Computed values

vdW-DF2 gives TaW2MoN4 (11-20) in P-6m2 (7.1 Å film) a mean density of states in a window of roughly ±0.2 eV centred on E_F of 0.562 states/eV per atom.

MS-PBEl predicts that IrCo2Al (110) in P4/mmm (9.2 Å film) has a mean density of states in a window of roughly ±0.2 eV centred on E_F of 0.711 states/eV per atom, a DOS spin polarization near E_F of -13.41 % and a maximum local spin moment of 1.747 μ_B.

HSE06 hybrid DFT gives Ta6Al7 (10-11) in R-3m (4.4 Å film) a mean density of states in a window of roughly ±0.2 eV centred on E_F of 0.508 states/eV per atom.

HSE06 hybrid DFT predicts that YSi2 (10-11) in P6/mmm (15.7 Å film) has a mean density of states in a window of roughly ±0.2 eV centred on E_F of 0.446 states/eV per atom.

optPBE-vdW gives a (100) thin film of LaPdSb2 (about 9 Å thick, with Bi for the outermost Sb) a mean density of states in a window of roughly ±0.2 eV centred on E_F of 0.648 states/eV per atom.

r²SCAN+SOC gives Sc5RuAu4 in P4/mmm a mean density of states in a window of roughly ±0.2 eV centred on E_F of 0.538 states/eV per atom.

HSE12s gives MgPd3P in P21/m a mean density of states in a window of roughly ±0.2 eV centred on E_F of 0.320 states/eV per atom.

r2SCAN meta-GGA gives Nb3Ru4Al (110) in P4/mmm (8.7 Å film) (remark: doubtful) a mean density of states in a window of roughly ±0.2 eV centred on E_F of 0.514 states/eV per atom.

r²SCAN+SOC predicts that TiIrAl2 in I-4m2 has a mean density of states in a window of roughly ±0.2 eV centred on E_F of 0.435 states/eV per atom and a mean Fermi velocity ⟨v_F⟩ of 4.523 10⁵ m/s.

vdW-DF2 gives a sheet of Cu2MoCl6 in R3 (2 layers) a mean density of states in a window of roughly ±0.2 eV centred on E_F of 0.545 states/eV per atom, a DOS spin polarization near E_F of 100 % and a maximum local spin moment of 1.729 μ_B.

DFT-LDA predicts that the (110) surface of RhPdZnAl in P4mm (10.7 Å film) has a mean density of states in a window of roughly ±0.2 eV centred on E_F of 0.330 states/eV per atom.

DFT (PBEsol) gives Ba9Ga4 (101) in I4/m (10.4 Å film) a mean density of states in a window of roughly ±0.2 eV centred on E_F of 0.984 states/eV per atom.

rev-vdW-DF2 predicts that Pt2Ga2Al (0001) in P-3m1 (10.3 Å film) has a mean density of states in a window of roughly ±0.2 eV centred on E_F of 0.226 states/eV per atom.

HSE06 hybrid DFT gives IrIn in C2/m a mean density of states in a window of roughly ±0.2 eV centred on E_F of 0.386 states/eV per atom.

r2SCAN meta-GGA gives LuBiO2 (11-20) in R-3m (5.1 Å film) a mean density of states in a window of roughly ±0.2 eV centred on E_F of 0.107 states/eV per atom.

HSE06 hybrid DFT predicts that Zr3TaSi2 (110) in Fmm2 (11.3 Å film) has a mean density of states in a window of roughly ±0.2 eV centred on E_F of 0.526 states/eV per atom.